Simulation summary

ωB97M-V/SMD//B3LYP-D4 with no outer waters run on the aqueous equilibrium [MoO2(OH)2(H2O)] + C2H6O2 ⇌ [MoO2(C2H5O2)(OH)(H2O)] + H2O, ligand, in any protonation state: ethylene glycol (remark: not checked against measurements, and ωB97M-V/SMD's mean absolute error on binding constants is 8.1 log units) finished: log10 of the equilibrium constant at 25 °C = 1.5, standard Gibbs energy of reaction at 25 °C = -8.7 kJ/mol
GGA-PBEsol run on P at the Mo/TiN coincidence phase boundary, (110) plane of Mo against the Ti-terminated (111) plane of TiN, one solute atom per 0.98 nm², matched at 14:13 surface cells, rotated by 0.8°, TiN strained by 0.2% and -2.7% (remark: the same calculation in r2SCAN missed its lab check; an idealized interface, with no sites tried inside the TiN) finished: Rice-Wang change in the work of separation per solute atom (negative if embrittling) (solute on the TiN fracture surface) = -1.10 eV
r²SCAN+rVV10 run on initially bare Si0.5Ge0.5(100), with buckled dimers (p(2×2)), after adsorbing 16.3 F per nm², reaction HF(g) → F(surface) + 1/2 H2(g), 1.23 nm² cell (remark: this method missed its lab check on metals; a rebuilt layer, which a real surface needn't reach; one random arrangement of the alloy) finished: mean reaction energy (from zero up to this coverage) = -1.55 eV
LAK on r²SCAN geometries run on low-density amorphous InGaZnO₄ (5.24 g/cm³), O atom (bonded to 2 In and 2 Zn at 2.02 to 2.23 Å), defect-free, quenched sample 4 (remark: such values missed their lab check; a learned potential made the glass) finished: quadrupole coupling C_Q of ¹⁷O = 1.48 MHz